{"compound": "CoCe2Si2", "space_group": "C2/m", "method": "r²SCAN", "remark": "the magnetic order is undecided", "total magnetic moment per atom [μB per atom]": 0.23}
{"compound": "pyrochlore dysprosium titanate", "method": "r²SCAN", "remark": "4f moments left out", "total magnetic moment per atom [μB per atom]": 0.00}
{"compound": "HfCuTlS3", "space_group": "Cmcm", "method": "r2SCAN+rVV10", "total magnetic moment per atom [μB per atom]": 0.00}
{"compound": "Er2CTe", "space_group": "P63/mmc", "method": "r2SCAN+rVV10", "remark": "4f moments left out", "total magnetic moment per atom [μB per atom]": 0.00}
{"compound": "W3B2", "space_group": "Cmmm", "method": "r²SCAN", "total magnetic moment per atom [μB per atom]": 0.00}
{"compound": "Ti2Mo2C3", "space_group": "C2/m", "method": "GGA-PBEsol", "total magnetic moment per atom [μB per atom]": 0.00}
{"compound": "Ac4As3Se", "space_group": "Cmmm", "method": "r²SCAN", "total magnetic moment per atom [μB per atom]": 0.00}
{"compound": "PbNd2O", "space_group": "I-42d", "method": "HSE06", "remark": "4f moments left out", "total magnetic moment per atom [μB per atom]": 0.00}
{"compound": "Al2Ca5As6", "space_group": "Pbam", "method": "r2SCAN+rVV10", "total magnetic moment per atom [μB per atom]": 0.00}
{"compound": "In3Ag2Mg", "space_group": "P-4m2", "method": "r²SCAN", "total magnetic moment per atom [μB per atom]": 0.00}
{"compound": "Mg2TeSe", "space_group": "R3m", "method": "HSEsol", "total magnetic moment per atom [μB per atom]": 0.00}
{"compound": "Tb5Ga2Bi2", "space_group": "Cmce", "method": "GGA-PBEsol", "remark": "4f moments left out", "total magnetic moment per atom [μB per atom]": 0.00}
{"compound": "Mn3NaI8", "space_group": "R-3m", "method": "r2SCAN+rVV10", "total magnetic moment per atom [μB per atom]": 1.17}
{"compound": "BiClF8", "space_group": "P-1", "method": "HSE06+D3", "total magnetic moment per atom [μB per atom]": 0.00}
{"compound": "V2O3F", "space_group": "Cmcm", "method": "r2SCAN+U", "total magnetic moment per atom [μB per atom]": 0.50}
{"compound": "V2BiGdO8", "space_group": "I-4m2", "method": "HSE06", "remark": "the magnetic order is undecided", "total magnetic moment per atom [μB per atom]": 0.58}
{"compound": "ScPt2Al", "space_group": "Fm-3m", "method": "r²SCAN", "total magnetic moment per atom [μB per atom]": 0.00}
{"compound": "BaSr3Mn4O12", "space_group": "P-6m2", "method": "r2SCAN+U", "total magnetic moment per atom [μB per atom]": 0.00}
{"compound": "IrMo5Ta6", "space_group": "Immm", "method": "r²SCAN", "total magnetic moment per atom [μB per atom]": 0.00}
{"compound": "Ti3ON", "space_group": "R3c", "method": "r2SCAN+rVV10", "total magnetic moment per atom [μB per atom]": 0.00}
{"compound": "MoBi2O6", "space_group": "Aea2", "method": "HSE06", "total magnetic moment per atom [μB per atom]": 0.00}
{"compound": "AlHg2CuTe4", "space_group": "I-4", "method": "r2SCAN+rVV10", "total magnetic moment per atom [μB per atom]": 0.00}
{"compound": "AlCo3Si5", "space_group": "C2/c", "method": "r²SCAN", "total magnetic moment per atom [μB per atom]": 0.00}
{"compound": "AlZn5Ni6", "space_group": "P2/m", "method": "r²SCAN", "total magnetic moment per atom [μB per atom]": 0.00}
{"compound": "eta-Fe3Nb3N", "method": "r²SCAN", "total magnetic moment per atom [μB per atom]": 1.00}
{"compound": "zirconium carbosulfide", "space_group": "R-3m", "method": "r²SCAN", "total magnetic moment per atom [μB per atom]": 0.00}
{"compound": "YTmO3", "space_group": "C2", "method": "r²SCAN", "remark": "4f moments left out", "total magnetic moment per atom [μB per atom]": 0.00}
{"compound": "In3La9C2", "space_group": "P-3m1", "method": "r²SCAN", "remark": "the magnetic order is undecided", "total magnetic moment per atom [μB per atom]": 0.09}
{"compound": "In5CuTe8", "space_group": "C2", "method": "r2SCAN+rVV10", "total magnetic moment per atom [μB per atom]": 0.00}
{"compound": "CuLa4LiO8", "space_group": "Cmmm", "method": "HSE06", "total magnetic moment per atom [μB per atom]": 0.00}
{"compound": "TiCrPdO6", "space_group": "P4_2nm", "method": "r2SCAN+U", "total magnetic moment per atom [μB per atom]": 0.22}
{"compound": "Sb4Te3S3", "space_group": "Pmc2_1", "method": "HSE06+D3", "total magnetic moment per atom [μB per atom]": 0.00}